Calculated properties

HSE predicts that the germanium–nitrogen complex (Ge_Si–N_i) in Si-I (charge 0, spin 1/2, about Cs symmetry, nucleus: Si with 1 N at 1.73 Å and 3 Si at 2.29 to 2.66 Å, with the most spin) has a site spin magnetisation (Voronoi-cell integration) of 0.431 electrons, an atomic s spin population ρs (PAW sphere) of 0.021 electrons, a local p-channel spin population (PAW-sphere projection) of 0.149 electrons and a d-projected spin magnetization within the atom's PAW sphere of 0.002 electrons.
HSE predicts that the silicon vacancy (V_Si) in 4H-SiC (4H polytype, charge -3, spin 1/2, on the quasi-cubic site of Si, about Cs symmetry, nucleus: C with 4 Si at 1.87 to 1.91 Å, 3.15 Å from the atom with the most spin) has a site spin magnetisation (Voronoi-cell integration) of 0.018 electrons and a local p-channel spin population (PAW-sphere projection) of 0.012 electrons.
HSE gives P on Si's site next to interstitial O in α-quartz SiO2 (space group P3221) (charge 0, spin 1/2, about C2 symmetry, nucleus: Si with 4 O at 1.60 to 1.64 Å, 4.04 Å from the atom with the most spin, mean of 2 alike) a site spin magnetisation (Voronoi-cell integration) of 0.000 electrons.
HSE gives interstitial tantalum (Ta_i) in monoclinic HfO2 (charge -2, spin 1/2, about C1 symmetry, nucleus: Hf with 7 O at 2.09 to 2.26 Å, 2.86 Å from the atom with the most spin) (remark: this charge is never the stable one) a site spin magnetisation (Voronoi-cell integration) of 0.069 electrons, a local p-channel spin population (PAW-sphere projection) of 0.001 electrons and a d-projected spin magnetization within the atom's PAW sphere of 0.064 electrons.